First-principles data

α-quartz SiO2 [P3221], F on O's site next to interstitial H, in its lowest form at each charge by HSE06 (remark: the pair may not be bound; not checked against measurements) => min eig(P$_{ij}$), elastic dipole tensor, q = -2, E$_F$ − E$_{VBM}$ = 0 (positive for expansion) -0.1 eV, intermediate principal value of the elastic dipole tensor (positive = expansive) for charge state -2, Fermi level at the VBM 4.3 eV, highest principal component of the elastic dipole tensor, P$_{max}$ (charge state -2, Fermi level at the valence band maximum, positive for expansion of the host) 5.1 eV
Co(iPr-dad)2 adsorbed on Co/Si-terminated CoSi(100), iPr-dad: 1,4-diisopropyl-1,4-diazabutadiene by detailed balance with unit sticking on rev-vdW-DF2 (remark: this method missed its lab check on binding energies; an adsorbed state has a lower form, perhaps behind a barrier) => log10 of the desorption rate constant in s⁻¹ at 200 °C 0.0, log10 of the desorption rate constant in s⁻¹ at 300 °C 4.0, log10 of the desorption rate constant in s⁻¹ at 400 °C 6.7
substitutional nitrogen impurity (N_O) in amorphous In-Ga-Zn-O of composition In:Ga:Zn = 3:1:2, O site, d(In–O) = 2.08, 2.09, 2.12 Å in the defect-free cell by HSE06 (remark: a learned potential made the glass; not checked against measurements, and a related check on crystals missed; the RPA puts such levels lower in energy; one site in one model) => (-1/+1) thermodynamic transition level below the conduction band edge 0.56 eV
F-adsorbed Si(100) (θ = 5.1 F/nm², clean starting surface: p(2×2), buckled dimers), reaction HF(g) → F(surface) + 1/2 H2(g), periodic surface cell, 1.18 nm² in area by HSE06//r2SCAN+rVV10 (remark: r2SCAN+rVV10 missed its lab check on metals) => mean energy change of the reaction on going from zero to this coverage -1.87 eV
defect complex V_O + 2 H near the heterointerface of an amorphous Al$_2$O$_3$ film on amorphous SiO$_2$, 2.1 angstroms inside the Al$_2$O$_3$ (amorphous) from interface 1 by HISS (remark: one site in one model; the same calculation in HSE06 missed its lab check) => (+2/0) charge transition level above the VBM of amorphous Al$_2$O$_3$ 3.78 eV
amorphous multicomponent oxide with In, Ga and Zn cations in a mole ratio of 2:1:2, Zn atom (bonded to 4 O; 3.33 Å from the defect) at interstitial H (charge -1; as a hydroxyl; nearest metals In at 2.6 Å, In at 2.6 Å, Zn at 2.7 Å, Zn at 2.8 Å and Zn at 3.0 Å) by LAK on r2SCAN geometries (remark: such values missed their lab check; a learned potential made the glass; it may ionize in a larger cell; metals trap two of the electrons, and in HSE06 such forms are almost never as stable as charge +1; includes a lasting rearrangement of the glass) => ⁶⁷Zn C_Q 27.7 MHz
gaseous InBr3(thf)⁺, doublet, cation of: tribromo(tetrahydrofuran)indium by ωB97X-D3(BJ) => maximum Hirshfeld spin population ρ$_s$(Br) 0.50, Hirshfeld spin population on the tetrahydrofuran ligand 0.00
gas-phase reaction ZnCpMe → ZnMe + Cp by PBE0-D3(BJ) (remark: not checked against measurements) => BDE_298 291.4 kJ mol⁻¹, ΔrS(298 K, 1 bar) 185 J/(mol K)
bare W(110), Si atom (in SiH; bonded to H, and to 4 W of the surface) of reacted SiH2Cl2 (split into SiH2 (on W) and 2 × Cl (on W)), coverage 0.88 per nm² by r2SCAN ΔSCF on r2SCAN+rVV10 geometries (remark: not checked against measurements; other products may be lower) => Si 2p3/2 XPS chemical shift vs. Si bonded to 2 H and 2 Cl in SiH$_2$Cl$_2$ vapor with the adsorbate-free surface's work function added -4.59 eV, silicon 2p3/2 binding-energy shift due to initial-state effects, relative to Si bonded to 2 H and 2 Cl in an isolated SiH$_2$Cl$_2$ molecule, aligned to vacuum by adding the adsorbate-free slab's work function -0.98 eV, final-state (screening) part of the Si 2p3/2 shift (relative to Si bonded to 2 H and 2 Cl in gaseous SiH2Cl2, after adding the adsorbate-free surface's work function) -3.61 eV
trigonally bonded (sp²) a-BN, reaction B-N + HF → B-F + H-N of one molecule with one B-N bond, lowest located in a site search for this bond type by PBE0-D3(BJ) on r2SCAN+rVV10 geometries (remark: barely checked against measurements; the glass is a bond-switching model; probably about 0.2 eV too low, to judge by coupled cluster on molecules; the molecule may have easier ways to react) => TS energy (relative to the isolated molecule and bare glass) -0.44 eV
Si–N scission by OH⁻(aq) in SiH$_3$-NHSiH$_3$ (H-rich nitride/polysilazane cluster model), explicit solvation by 3 further H2O, 1 mol dm⁻³ etchant, by an associative mechanism by r2SCAN-D4/SMD//B3LYP-D4 (remark: this method missed its lab check; ωB97M-V's Si-N barriers are far below those from measured etch rates) => overall free-energy barrier ΔG‡ (25 °C, largest climb from the reactants or any earlier minimum) 38.5 kJ mol⁻¹, log10 of the Eyring rate constant per bond (s⁻¹) at 25 °C and 1 M etchant 6.0
V_O defect in amorphous In-Ga-Zn oxide, In/Ga/Zn = 1/1/4, S4 (156-atom structural model) by HSE06 (relaxed in HSE06) + transition-state theory with r2SCAN prefactors (remark: a learned potential made the glass; not checked against measurements; the highest saddle's energy is only estimated) => log10 of the effective defect diffusivity in cm²/s at 100 °C, Fermi level at the conduction band minimum, including trapping at charge 0 -21.2, log10 of the effective defect diffusivity in cm²/s at 200 °C, Fermi level at the conduction band minimum, including trapping at charge 0 -16.9, log10 of the effective defect diffusivity in cm²/s at 300 °C, Fermi level at the conduction band minimum, including trapping at charge 0 -14.1, log10 of the effective defect diffusivity in cm²/s at 400 °C, Fermi level at the conduction band minimum, including trapping at charge 0 -12.2